formula; space group; case; method; remark; result; experiment
MgIn2Se4; R-3m; sheet, 1 layer; rev-vdW-DF2; -; ionization potential 5.49 eV; -
t-hafnia; -; (100)-oriented surface, 9.0 Å thick; PW91; -; calculated band gap 3.21 eV; bulk HfO2 (phase not stated): band gap = 5.8 eV (approximate)
ordered W0.125Mo0.875N; Pmm2, no. 25; neutral Vac_N defect (site 4 of 4), 32-site supercell, all Δμ = 0 relative to the elemental phases; DFT-r2SCAN; -; formation energy 1.62 eV; -
NiMg; Pm-3m, no. 221; -; DFT (LDA); -; formation energy 0.01 eV/atom; -
TiMoCS; P-6m2; P substituting for S (next to 6 Mo), 25% P; RPBE; -; density of states within about 0.4 eV of the Fermi level 0.498 states/eV per atom; -
K2PtC2; P-3m1, no. 164; Co_Pt defect, sublattice concentration 1/6; DFT-PBEsol; -; "net spin moment of the cell 0.998 μB; largest spin moment on one atom 1.051 μB"; -
CoNi2Sn2S2; C2/m, no. 12; -; DFT-PBE; -; "density of states within about 0.4 eV of the Fermi level 0.559 states/eV per atom; spin polarisation near the Fermi level -14.33 %; largest spin moment on one atom 0.643 μB"; -
MgSnN2; R3m; (11-20) surface, 3.4 Å film; DFT (LDA); -; electron affinity 4.41 eV; -
ruthenium(IV) oxide; P42/mnm, no. 136; neutral N_i defect, cell size N_atoms = 24; DFT-PBEsol; -; largest shift of a host atom 0.983 Å; -
rhombohedral indium(III) oxide; -; Si_In defect, 12.5% Si doping; DFT-PBEsol; -; "calculated widest gap near the Fermi level 0.914 eV; calculated gap between filled and empty levels 0.000 eV"; undoped In2O3 (corundum type, R-3c): band gap = 3.0 eV (approximate)
zinc-blende boron phosphide; -; neutral P_B defect, cell size N_atoms = 54; DFT-PBE; -; "mean outward shift of the defect site's first shell of neighbours 0.218 Å; largest shift of a host atom 0.218 Å"; -
Sr2Ca2AsPBr2; I4/mmm, no. 139; -; DFT-PBE; -; bulk modulus 39 GPa; -
HfSi3O8; P2/m, no. 10; N_O defect (site 2 of 4), 12.5% N doping; DFT-HSE06; doubtful; calculated widest gap near the Fermi level 1.000 eV; -
Ga3As2P; I-4m2, no. 119; (100)-oriented surface, 8.0 Å thick; DFT-PBE; -; ionization potential 5.05 eV; -
lithium fluoride; I4/mmm, no. 139; neutral H_i defect, in-plane strain: +0.5% biaxial, plane: (001), cell size: 32 atoms, μ_F at the F-rich limit; DFT-r2SCAN; doubtful: it includes the strain energy of another functional's geometry; formation energy 3.64 eV; -
ordered GeSe0.5Te0.5; Pmc21, no. 26; 2D form, 2-layer stack; HSE06@PBE; doubtful: the cells may differ in a second way, such as a distortion that only some of them made, so their differences needn't come from the stated change; calculated smallest direct gap 0.877 eV; -
rock-salt lead telluride; Fm-3m, no. 225; (110)-oriented surface, 9.3 Å thick; DFT-r2SCAN; doubtful: it includes the strain energy of another functional's geometry; surface energy 0.28 J/m2; -
L11 NiCu; -; (10-10)-oriented surface, 6.4 Å thick; DFT-r2SCAN; -; density of states within about 0.2 eV of the Fermi level 1.184 states/eV per atom; -
silicon ditelluride; I-42d, no. 122; -; DFT-PBEsol; doubtful: it relaxed to a cell whose proportions differ from the given one's by over 8%; highest zone-centre vibration of the computed cell 368.6 cm⁻¹; -
titanium dioxide-II; -; neutral Vac_Ti defect, 24-site supercell, μ_O at the O-rich limit; MACE-MPA-0 (machine-learned potential); -; formation energy 4.77 eV; -
Fe2PtNi; C2/m, no. 12; -; PET-OMat-S (machine-learned potential); -; lowest optical phonon at the zone centre (negative if imaginary) 115.3 cm⁻¹; -
Cd4Hg2S3Se3; P1; neutral Cd vacancy (site 4 of 4), 24-atom cell, from the pure elements; DFT-PBE; doubtful: it includes the strain energy of another functional's geometry; formation energy 3.27 eV; -
PdSn4; Ccce, no. 68; (001)-oriented surface, 9.8 Å thick; DFT-PBE; -; "mean distance to the nearest neighbour 2.721 Å; distance between the film's outermost nuclei 8.381 Å; shortest distance between two atoms 2.678 Å"; -
SnPtSSe3; P3m1; Cl substituting for Se (site 1 of 3), 1 in 12; rev-vdW-DF2; doubtful: it includes the strain energy of another functional's geometry; substitution energy 0.24 eV; -
gallium arsenide; -; (110)-oriented surface, 8.0 Å thick; DFT-r2SCAN; -; ionization potential 5.20 eV; ionisation energy = 5.49 eV ((110) face, photothreshold)
MoReS4; Cm, no. 8; 2D form, 1 ML; vdW-DF-cx; -; cleavage energy 0.48 J/m2; -
TaWMo2S8; Pmm2, no. 25; neutral S_Mo defect (site 2 of 2), 24-site supercell, all Δμ = 0 relative to the elemental phases; PET-MAD-S 1.6 (machine-learned potential); doubtful: it includes the strain energy of another functional's geometry; formation energy 6.03 eV; -
ordered ScAs0.5P0.5; P4/mmm, no. 123; -; DFT-r2SCAN; -; volume 19.7 Å³/atom; -
ordered GaP0.5As0.5; R3m, no. 160; In_Ga defect (next to 4 As), sublattice concentration 1/16; DFT-PBEsol; -; "lattice constant a 3.943 Å; lattice constant c 38.63 Å; mean distance from the doped site to its 4 nearest neighbours 2.554 Å; change in volume per atom 1.537 %"; -
In5NP2As2; Cm, no. 8; neutral Vac_In defect (site 2 of 5), 30-site supercell, all Δμ = 0 relative to the elemental phases; DFT-PBEsol; -; formation energy 2.83 eV; -
defect chalcopyrite cadmium gallium selenide; -; Bi_Cd defect, sublattice concentration 1/5; vdW-DF2; doubtful: it includes the strain energy of another functional's geometry; substitution energy 2.08 eV; -
Na2Mn3O7; P-1, no. 2; -; PBE+rVV10L; -; "calculated widest gap near the Fermi level 0.878 eV; calculated gap between filled and empty levels 0.878 eV"; -